DFT results

Formula; Symmetry; System; Theory; Result; experimental value
ordered MgSnP₀.₅As₁.₅; Cc; -; r2SCAN; "calculated density 4.168 g/cm3; average nearest-neighbour interatomic distance 2.560 Å; cell length a 11.89 Å; b lattice parameter 8.520 Å; cell length c 8.523 Å; lattice angle β of the conventional cell 90.17 deg"; -
CaO; -; +1.2% uniaxial strain along [110]; HSE06; "calculated density 3.349 g/cm3; average nearest-neighbour interatomic distance 2.393 Å; distance from calcium to the closest atom in its first coordination shell 2.393 Å; longest Ca–X distance (X = first-shell neighbor) 2.411 Å; mean transverse normal strain -0.254 %"; unstrained CaO (lime, cubic, Fm-3m): density = 3.3 g/cm³
Pb₅CdSe₃S₃; P4/mmm; -; PBEsol; "calculated density 7.824 g/cm3; average nearest-neighbour interatomic distance 2.876 Å; cell length a 4.205 Å; cell length c 17.79 Å; Cd-site bond length averaged over the 6 nearest neighbours 2.884 Å"; -
CsAg₃F₆; Cmmm; -; r2SCAN; "calculated density 5.418 g/cm3; average nearest-neighbour interatomic distance 2.200 Å; cell length a 8.184 Å; b lattice parameter 11.75 Å; Cs-site bond length averaged over the 8 nearest neighbours 2.980 Å"; -
C7H5BrS2; P21; -; r2SCAN+D3(BJ); "calculated density 1.938 g/cm3; average nearest-neighbour interatomic distance 1.290 Å; cell length a 3.950 Å; b lattice parameter 7.592 Å; cell length c 13.33 Å; lattice angle β of the conventional cell 91.69 deg"; -
Ga₂CuGeO₅; P3m1; -; r2SCAN+rVV10; "calculated density 6.139 g/cm3; average nearest-neighbour interatomic distance 2.027 Å; cell length a 3.038 Å; cell length c 12.04 Å; Ga-site bond length averaged over the 3 nearest neighbours 1.890 Å"; -
Co₄Pd₃Ir; Immm; -; r2SCAN; "calculated density 11.90 g/cm3; average nearest-neighbour interatomic distance 2.566 Å; cell length a 3.756 Å; b lattice parameter 3.821 Å; cell length c 14.53 Å; Ir-site bond length averaged over the 12 nearest neighbours 2.698 Å"; -
Ge₄Sb₂S₇; R3̄m; -; r2SCAN+rVV10; "calculated density 4.553 g/cm3; average nearest-neighbour interatomic distance 2.670 Å; cell length a 3.833 Å; cell length c 65.22 Å; mean first-shell distance ⟨R⟩ for the S site 2.717 Å"; -